{"compound": "gas-phase abstraction reaction of Al(CH₃)₂Cl with CH₃ to give Al(CH₂)(CH₃)Cl and CH₄", "method": "PW6B95-D3(BJ)//ωB97X-D3(BJ)", "remark": "the same calculation in ωB97M-V missed its lab check on activation energies", "ΔH‡(298 K) relative to separated reactants on the doublet surface [kJ/mol]": 35.8}